Calculated properties

DFT-PBE predicts that N substituting for O (next to 6 Mg) in Mg3ZnO4 (Pm-3m) (1 in 16) has a substitution energy E_sub of 5.99 eV. rev-vdW-DF2 predicts that a sheet of WMoO6 (Pmn21) (2 layers) has an average nearest-neighbor distance ⟨d_NN⟩ of 1.788 angstrom, a thickness excluding van der Waals radii of 13.61 angstrom and an average layer spacing d_avg of 7.225 angstrom. DFT-PBE predicts that a neutral Se vacancy defect (next to 4 Mg) in ZnMgSSe (P3m1) (48-atom cell, from the pure elements) has an E_f of 3.67 eV. DFT-PBE predicts that the (11-20) surface of InAl2P3 (P3m1) (5.9 Å film) has an EA of 4.86 eV. r2SCAN+SOC predicts that a neutral Se vacancy defect (site 2 of 3) in Zn5SSe3Te (Imm2) (30-atom cell, from the pure elements) (remark: doubtful: it includes the strain energy of another functional's geometry) has an E_f of 4.02 eV. DFT-PBE predicts that the LiCl(10-10) surface (P63mc) (13.6 Å film) has a surface energy σ of 0.20 J/m^2. DFT-r2SCAN gives a neutral Mo vacancy defect in MoW7 (P-4m2) (32-atom cell) an electronic density of states near the Fermi level (within about 0.4 eV) of 0.478 states/eV per atom. MACE-MPA-0 (machine-learned potential) gives a neutral C antisite on the N site (site 2 of 2) in Ti4CN3 (P4/mmm) (32-atom cell, from the pure elements) an E_f of 1.69 eV. MACE-MPA-0 (machine-learned potential) predicts that a neutral S interstitial in Hf2S (P63/mmc) (24-atom cell, S-rich) has an E_f of -1.39 eV. DFT-r2SCAN gives the β-Si3N4(0001) surface (7.3 Å film) a surface energy σ of 3.03 J/m^2. Experiment gives Si3N4 (phase not stated) a mean surface energy of 1.8 J/m² (clean powder). PET-OMAD-S (machine-learned potential) gives the Cs2ClBr(10-10) surface (R-3m) (5.9 Å film) a surface energy σ of 0.15 J/m^2. AM05 gives InP (remark: doubtful: it includes the strain energy of another functional's geometry) a formation enthalpy of -0.21 eV per atom. Experiment gives it a formation enthalpy of -88.7 kJ/mol (298 K). DFT-PBEsol predicts that GaIn3PSb3 (Amm2) has an average volume per atom of 30.7 Å^3/atom. DFT-PBEsol gives a Ni-for-Pt substitution in L12 Pt3Ti (1 in 24) an a-axis lattice constant of 3.887 angstrom, a mean dopant-site bond length (CN = 12) of 2.708 angstrom and a volume change per atom of -0.866 %. DFT (LDA) predicts that a sheet of In3TeSeS (Cm) (1 layer) has an ionisation energy of 5.95 eV. DFT-PBE predicts that SrNi2Ge2 (I4/mmm) has an average volume per atom of 18.3 Å^3/atom. PET-MAD-S 1.6 (machine-learned potential) gives a neutral C interstitial in WTaB2 (R-3m) (28-atom cell, from the pure elements) an E_f of 1.98 eV. DFT (LDA) predicts that the CoB(100) surface (Pnma) (7.6 Å film) (remark: doubtful: it includes the strain energy of another functional's geometry) has a surface energy σ of 3.99 J/m^2. PW91 gives In2Au2CuAg3 (Pmm2) (remark: doubtful: it includes the strain energy of another functional's geometry) a formation enthalpy of 0.05 eV per atom. vdW-DF-C09 gives a neutral Pd vacancy defect in PdSe2 (Pa-3) (24-atom cell, Pd-rich) (remark: doubtful: it includes the strain energy of another functional's geometry) an E_f of 0.60 eV. DFT-PBE predicts that D022 TaPd3 (I4/mmm) has an a-axis lattice constant of 3.925 angstrom, a lattice parameter c of 8.067 angstrom, a density ρ of 13.37 g/cm^3, an average nearest-neighbor distance ⟨d_NN⟩ of 2.776 angstrom and a shortest interatomic distance of 2.776 angstrom. Experiment gives TaPd3 (I4/mmm) a = 3.89 Å (TiAl3 type (DO22)). DFT-r2SCAN gives Sn4RuMg (I4/mcm) an electronic density of states near the Fermi level (within about 0.4 eV) of 0.194 states/eV per atom. DFT-HSE06 gives BiNaSeTe (R3m) a calculated min. direct gap of 1.911 eV. DFT-PBE predicts that the Hg2Sr3(100) surface (P4/mbm) (13.7 Å film) has a work function Φ of 2.78 eV. RPBE predicts that the Zn4MgTe5(11-20) surface (R3m) (8.8 Å film) has an EA of 3.09 eV. DFT-PBE predicts that the K2S3(100) surface (Cmc21) (14.7 Å film) has an average nearest-neighbor distance ⟨d_NN⟩ of 2.527 angstrom, a film thickness t from the outermost nuclear positions of 14.15 angstrom and a shortest interatomic distance of 2.083 angstrom. r2SCAN+D4 predicts that a neutral Mg vacancy defect (site 1 of 2) in Zn2Mg3O5 (R-3m) (40-atom cell) has a calculated energy separation between the highest filled and lowest empty states of 0.000 eV. r2SCAN+SOC gives the AuNa2(101) surface (I4/mcm) (10.9 Å film) a work function Φ of 2.78 eV. rSCAN gives the (0001) surface of In2S3 (R-3c) (8.8 Å film) (remark: doubtful: it includes the strain energy of another functional's geometry) a surface energy σ of 0.11 J/m^2. vdW-DF-cx predicts that LaYAg2W4O16 (C2) has a calculated E_g of 2.70 eV. RPBE gives TaAlMg2O6 (Fm-3m) (remark: doubtful: it includes the strain energy of another functional's geometry) a formation enthalpy of -2.26 eV per atom. DFT-PBE predicts that a sheet of ScSbS2Te (remark: doubtful) has an EA of 4.63 eV.